Calculated properties

GGA-PBEsol gives CaO9Sr2Ta3 in P4/mmm, No. 123 a volume of 12.9 Å³ per atom.